compound	space group	method	result
CeO$_{3}$V	P2$_{1}$/c	r²SCAN+U	elastic constant (C44) 96.5 GPa; elastic constant (C55) 91.8 GPa; elastic constant (C66) 80.8 GPa; elastic constant (C15) 7.6 GPa; elastic constant (C25) -5.5 GPa; elastic constant (C35) 1.8 GPa
La2Mg4IrPd	Amm2	r²SCAN	unscreened plasma energy of free electrons 3.06 eV; least unscreened plasma energy over polarisations 2.17 eV; lowest plasmon 11.60 eV; plasmonic quality −ε1/ε2 at 633 nm 0.18; sunlight absorbed by an opaque piece 41 %; daylight through a 10 nm film 26 %
CsGeSe$_{5}$Ta	P-1	r²SCAN+rVV10	mean Bader charge (Cs) 0.82 e; mean Bader charge (Ge) 1.00 e; mean Bader charge (Ta) 1.95 e; mean Bader charge (Se) -0.75 e
GaHfMgRh	F-43m	r²SCAN	elastic constant (C11) 156 GPa; elastic constant (C12) 117 GPa; elastic constant (C44) 66.9 GPa
Ti6CBr12	P-1	r²SCAN+U+rVV10	energy above hull 116 meV/atom; density 4.51 g/cm³
Y2Pt4Zn3Al	P-4m2	r²SCAN	absorption of a small sphere in water (400 to 700 nm) 24 μm²/μm³; absorption of a small sphere in water (700 to 1350 nm) 4.7 μm²/μm³
Al$_{7}$Au$_{3}$La	R-3c	r²SCAN	unscreened plasma energy of free electrons 3.47 eV; least unscreened plasma energy over polarisations 2.15 eV; lowest plasmon 14.74 eV; sunlight absorbed by an opaque piece 42 %; daylight through a 10 nm film 15 %; width of hyperbolic range 0.00 eV
AlCa$_{2}$Cu$_{2}$	C2/c	r²SCAN	elastic constant (C11) 84.5 GPa; elastic constant (C12) 26.8 GPa; elastic constant (C13) 48.9 GPa; elastic constant (C22) 83.5 GPa; elastic constant (C23) 40.4 GPa; elastic constant (C33) 80.3 GPa
CsLi2YI6	P1	r²SCAN+rVV10	nearest neighbours (Li–I) 2.72 Å; nearest neighbours (Y–I) 2.97 Å; nearest neighbours (Cs–I) 3.79 Å
Mg5AgIn2Ga2	P4/mbm	r²SCAN	interband ε2 (0.5 eV) 200; interband ε2 (0.75 eV) 105; interband ε2 (1 eV) 68; interband ε2 (1.25 eV) 46; interband ε2 (1.5 eV) 29; interband ε2 (2 eV) 18
Au14SnGe	Amm2	r²SCAN	plasma frequency 5.93 eV; rms Fermi velocity 9.10 ×10⁵ m/s; resistivity times mean free path 13.5 ×10⁻¹⁶ Ω m²; lowest plasma frequency 5.82 eV; highest plasma frequency 5.99 eV; resistivity times mean free path along best axis 12.7 ×10⁻¹⁶ Ω m²
Ag$_{3}$Al$_{4}$	Imm2	r²SCAN	permittivity at 633 nm (ε1) -19; permittivity at 633 nm (ε2) 24